First-principles data

Task: estimate the r2SCAN result for cubic AlB (space group Im-3, cubic).
Answer: calculated band gap 0.00 eV

Q: What does r2SCAN give for tetragonal H2MgNi (space group P4/mmm, tetragonal)?
A: The calculated band gap is 0.00 eV.

Task: estimate the r2SCAN+rVV10 result for tetragonal AgMg3Sb3 (space group P4/nmm, tetragonal).
Answer: calculated band gap 0.00 eV

Task: estimate the HSEsol result for tetragonal HgLi4S3 (space group P-4m2, tetragonal).
Answer: calculated band gap 2.20 eV

Q: What does HSE06+D3 give for Al2TiS4 (space group Pnma)?
A: The calculated band gap is 1.59 eV.

Q: What does HSE06 give for orthorhombic CaMn3O4 (space group Pmn21, orthorhombic)?
A: The calculated band gap is 2.27 eV.

Task: estimate the r2SCAN+rVV10 result for monoclinic O6RhSbTe (space group P21, monoclinic).
Answer: calculated band gap 0.81 eV

Task: estimate the GW (G0W0 from HSE06) result for RbBi3S5 (space group Pnma).
Answer: calculated band gap 2.24 eV

Q: What does r2SCAN give for tetragonal As4GeHgIn2 (space group I-4, tetragonal)?
A: The calculated band gap is 0.00 eV.

Task: estimate the r2SCAN result for orthorhombic MnN3Nb2 (space group Pca21, orthorhombic).
Answer: calculated band gap 0.00 eV

Task: estimate the r2SCAN result for monoclinic GaH4Na (space group P21/c, monoclinic).
Answer: calculated band gap 2.28 eV

Task: estimate the r2SCAN result for monoclinic CdSe4Ti2 (space group C2/m, monoclinic).
Answer: calculated band gap 0.00 eV

Task: estimate the r2SCAN+rVV10 result for triclinic AuOSb (space group P-1, triclinic).
Answer: calculated band gap 0.00 eV

Q: What does r2SCAN give for tetragonal KNa2NiO2 (space group I4/mmm, tetragonal)?
A: The calculated band gap is 0.80 eV.

Q: What does HSE06 give for tetragonal Mn4P4Rb2Sr (space group I4/mmm, tetragonal)?
A: The calculated band gap is 1.34 eV.

Q: What does HSE06 give for orthorhombic IrPSb (space group Pbca, orthorhombic)?
A: The calculated band gap is 1.34 eV.